formula; space group; functional; result
Ba2IrH2; I4/mmm; r2SCAN+D3; ΔH_f -0.45 eV per atom
MgTi2Rh4Pd5; P4/mmm; r²SCAN; "G-modulus 91 GPa; elastic modulus 237 GPa"